DFT results

Q: What does r2SCAN meta-GGA give for Sc3Si5 in Fdd2?
A: The n(Sc 3d) per atom summed over filled states is 2.1, the occupied Sc 3d band centre relative to EF is -2.22 eV, the n(Si 3p) per atom summed over filled states is 3.0 and the occupied Si 3p band centre relative to EF is -3.84 eV.

Task: estimate the r2SCAN+rVV10 result for TbTlP2Se6 in P21.
Answer: n(Tl 6s) per atom summed over filled states 2.0, Tl 6s-band center vs. VBM (occupied states) -4.06 eV, n(Tl 6p) per atom summed over filled states 1.0, n(Tb 5d) per atom summed over filled states 1.8, n(P 3p) per atom summed over filled states 3.0 and n(Se 4p) per atom summed over filled states 4.4

Q: What does r2SCAN+rVV10 give for C16H14N2O3S2 in P-1?
A: The n(C 2p) per atom summed over filled states is 2.8, the C 2p-band center vs. VBM (occupied states) is -5.10 eV, the n(H 1s) per atom summed over filled states is 0.7, the H 1s-band center vs. VBM (occupied states) is -5.68 eV, the n(O 2p) per atom summed over filled states is 4.5 and the O 2p-band center vs. VBM (occupied states) is -4.64 eV.

Q: What does r2SCAN+rVV10 give for ordered Ba0.5Ca0.5RhGe in P4mm?
A: The n(Ge 4p) per atom summed over filled states is 3.2 and the occupied Ge 4p band centre relative to EF is -3.06 eV.

Q: What does r2SCAN meta-GGA give for Cu2Pd4La3 in C2/m?
A: The n(La 5d) per atom summed over filled states is 2.0, the occupied La 5d band centre relative to EF is -2.55 eV, the n(La 4f) per atom summed over filled states is 0.2, the occupied La 4f band centre relative to EF is -2.27 eV, the n(Pd 4d) per atom summed over filled states is 9.3 and the occupied Pd 4d band centre relative to EF is -3.09 eV.

Q: What does r2SCAN+rVV10 give for K6IBr5 in C2/m?
A: The n(K 3p) per atom summed over filled states is 6.0, the K 3p-band center vs. VBM (occupied states) is -11.76 eV, the n(I 5p) per atom summed over filled states is 5.7, the I 5p-band center vs. VBM (occupied states) is -0.23 eV, the n(Br 4p) per atom summed over filled states is 5.8 and the Br 4p-band center vs. VBM (occupied states) is -0.78 eV.

Task: estimate the r2SCAN+rVV10 result for SnIn2CaBr6 in R3.
Answer: n(Br 4p) per atom summed over filled states 5.5 and Br 4p-band center vs. VBM (occupied states) -2.32 eV

Task: estimate the r2SCAN+U result for ZnCoTi(PO4)3 in R3c.
Answer: n(P 3p) per atom summed over filled states 1.0, P 3p-band center vs. VBM (occupied states) -5.26 eV, n(O 2p) per atom summed over filled states 5.1 and O 2p-band center vs. VBM (occupied states) -3.05 eV

Q: What does r2SCAN+U+rVV10 give for CoSrI4 in I41/amd?
A: The n(Co 3d) per atom summed over filled states is 7.4, the Co 3d-band center vs. VBM (occupied states) is -3.53 eV, the n(I 5p) per atom summed over filled states is 5.6 and the I 5p-band center vs. VBM (occupied states) is -1.23 eV.

Task: estimate the r2SCAN+rVV10 result for C15H17BrO3S in P-1.
Answer: n(S 3p) per atom summed over filled states 1.6, S 3p-band center vs. VBM (occupied states) -7.02 eV, n(Br 4p) per atom summed over filled states 5.0 and Br 4p-band center vs. VBM (occupied states) -2.34 eV

Task: estimate the r2SCAN meta-GGA result for GaCu2Pt5Y2 in P4/mbm.
Answer: n(Ga 4s) per atom summed over filled states 1.2, occupied Ga 4s band centre relative to EF -7.01 eV, n(Ga 4p) per atom summed over filled states 2.4 and occupied Ga 4p band centre relative to EF -3.64 eV

Task: estimate the r2SCAN+rVV10 result for C12H8CdN2O4S in P-421m.
Answer: n(N 2p) per atom summed over filled states 3.6, N 2p-band center vs. VBM (occupied states) -4.55 eV, n(H 1s) per atom summed over filled states 0.7, H 1s-band center vs. VBM (occupied states) -6.30 eV, n(Cd 4d) per atom summed over filled states 10 and Cd 4d-band center vs. VBM (occupied states) -6.07 eV

Task: estimate the r2SCAN meta-GGA result for Ga4AuRh5 in P4/mmm.
Answer: n(Rh 4d) per atom summed over filled states 8.4, occupied Rh 4d band centre relative to EF -2.73 eV, n(Au 5d) per atom summed over filled states 9.7, occupied Au 5d band centre relative to EF -4.00 eV, n(Ga 4s) per atom summed over filled states 1.0 and occupied Ga 4s band centre relative to EF -7.95 eV

Q: What does r2SCAN+rVV10 give for Bi5Ba8Te in I-4?
A: The n(Te 5s) per atom summed over filled states is 1.9, the occupied Te 5s band centre relative to EF is -10.49 eV, the n(Te 5p) per atom summed over filled states is 5.4 and the occupied Te 5p band centre relative to EF is -2.28 eV.

Task: estimate the r2SCAN meta-GGA result for Sc4AsTe2S in P2/m.
Answer: n(Sc 3d) per atom summed over filled states 1.9, occupied Sc 3d band centre relative to EF -2.92 eV, n(As 4s) per atom summed over filled states 1.6, occupied As 4s band centre relative to EF -11.70 eV, n(As 4p) per atom summed over filled states 4.1 and occupied As 4p band centre relative to EF -3.58 eV

Task: estimate the r2SCAN meta-GGA result for Ca2ScO3 in Immm.
Answer: n(Sc 3d) per atom summed over filled states 1.6, occupied Sc 3d band centre relative to EF -4.24 eV, n(O 2p) per atom summed over filled states 5.2 and occupied O 2p band centre relative to EF -6.26 eV

Task: estimate the r2SCAN meta-GGA result for SnHfMg2N4 in P2/m.
Answer: n(N 2p) per atom summed over filled states 4.5 and N 2p-band center vs. VBM (occupied states) -2.39 eV

Q: What does r2SCAN meta-GGA give for InZn2Ni8 in C2/m?
A: The n(Ni 3d) per atom summed over filled states is 8.9, the occupied Ni 3d band centre relative to EF is -1.83 eV, the n(Zn 3d) per atom summed over filled states is 10, the occupied Zn 3d band centre relative to EF is -7.40 eV, the n(In 5s) per atom summed over filled states is 1.3 and the occupied In 5s band centre relative to EF is -7.01 eV.

Q: What does r2SCAN meta-GGA give for ScMnGa2 in Cmcm?
A: The n(Sc 3d) per atom summed over filled states is 1.9, the occupied Sc 3d band centre relative to EF is -1.75 eV, the n(Mn 3d) per atom summed over filled states is 5.6, the occupied Mn 3d band centre relative to EF is -2.90 eV, the n(Ga 4s) per atom summed over filled states is 1.2 and the occupied Ga 4s band centre relative to EF is -6.79 eV.

Q: What does r2SCAN meta-GGA give for Y2Ni3PtGe4 in P-4m2?
A: The n(Ge 4s) per atom summed over filled states is 1.4, the occupied Ge 4s band centre relative to EF is -9.42 eV, the n(Ge 4p) per atom summed over filled states is 3.0 and the occupied Ge 4p band centre relative to EF is -3.79 eV.

Task: estimate the r2SCAN meta-GGA result for CaScFe2Si2C in Cm.
Answer: n(Sc 3d) per atom summed over filled states 1.8, occupied Sc 3d band centre relative to EF -2.32 eV, n(Fe 3d) per atom summed over filled states 7.0, occupied Fe 3d band centre relative to EF -2.31 eV, n(Si 3p) per atom summed over filled states 3.2 and occupied Si 3p band centre relative to EF -3.18 eV

Q: What does r2SCAN meta-GGA give for Ir3Rh3Np2 in Pmmm?
A: The n(Ir 5d) per atom summed over filled states is 7.8 and the occupied Ir 5d band centre relative to EF is -3.00 eV.

Q: What does r2SCAN meta-GGA give for Ga2PtNiLa in P4/nmm?
A: The n(La 5d) per atom summed over filled states is 2.2, the occupied La 5d band centre relative to EF is -2.63 eV, the n(La 4f) per atom summed over filled states is 0.2, the occupied La 4f band centre relative to EF is -1.72 eV, the n(Ni 3d) per atom summed over filled states is 8.9 and the occupied Ni 3d band centre relative to EF is -1.78 eV.

Q: What does r2SCAN meta-GGA give for TlPdGd in P-62m?
A: The n(Gd 5d) per atom summed over filled states is 2.0, the occupied Gd 5d band centre relative to EF is -2.40 eV, the n(Gd 4f) per atom summed over filled states is 7.1, the occupied Gd 4f band centre relative to EF is -5.68 eV, the n(Pd 4d) per atom summed over filled states is 9.3 and the occupied Pd 4d band centre relative to EF is -3.24 eV.

Q: What does r2SCAN+U give for AgCo3H2P3O12 in C2/c?
A: The n(Ag 4d) per atom summed over filled states is 9.9, the Ag 4d-band center vs. VBM (occupied states) is -1.40 eV, the n(Co 3d) per atom summed over filled states is 7.2, the Co 3d-band center vs. VBM (occupied states) is -2.64 eV, the n(H 1s) per atom summed over filled states is 0.4 and the H 1s-band center vs. VBM (occupied states) is -8.71 eV.

Q: What does r2SCAN meta-GGA give for Eu2OCl3 in C2/m?
A: The n(Cl 3p) per atom summed over filled states is 5.4 and the occupied Cl 3p band centre relative to EF is -3.70 eV.

Task: estimate the r2SCAN meta-GGA result for InPt2Zr2Sb in I-42d.
Answer: n(In 5p) per atom summed over filled states 2.5, In 5p-band center vs. VBM (occupied states) -2.12 eV, n(Sb 5s) per atom summed over filled states 1.6, Sb 5s-band center vs. VBM (occupied states) -10.04 eV, n(Sb 5p) per atom summed over filled states 3.6 and Sb 5p-band center vs. VBM (occupied states) -3.51 eV

Task: estimate the r2SCAN meta-GGA result for RuPrGe in P4/nmm.
Answer: n(Pr 5d) per atom summed over filled states 2.2, occupied Pr 5d band centre relative to EF -2.01 eV, n(Ru 4d) per atom summed over filled states 7.4, occupied Ru 4d band centre relative to EF -2.25 eV, n(Ge 4s) per atom summed over filled states 1.3 and occupied Ge 4s band centre relative to EF -9.04 eV

Task: estimate the r2SCAN meta-GGA result for Pt4Sc7La3 in C2/m.
Answer: n(Pt 5d) per atom summed over filled states 8.9 and occupied Pt 5d band centre relative to EF -3.70 eV

Q: What does r2SCAN+rVV10 give for SnCdRb2Br6 in R-3?
A: The n(Sn 5p) per atom summed over filled states is 1.5, the n(Br 4p) per atom summed over filled states is 5.6 and the Br 4p-band center vs. VBM (occupied states) is -2.34 eV.

Q: What does r2SCAN+rVV10 give for C14H10F3NO in P-1?
A: The n(N 2p) per atom summed over filled states is 3.7, the N 2p-band center vs. VBM (occupied states) is -5.97 eV, the n(F 2p) per atom summed over filled states is 5.1 and the F 2p-band center vs. VBM (occupied states) is -6.14 eV.

Task: estimate the r2SCAN meta-GGA result for PuLi8S6 in R-3.
Answer: n(Pu 6d) per atom summed over filled states 2.5, n(Pu 5f) per atom summed over filled states 5.0, Pu 5f-band center vs. VBM (occupied states) -1.26 eV, n(S 3p) per atom summed over filled states 5.1 and S 3p-band center vs. VBM (occupied states) -1.80 eV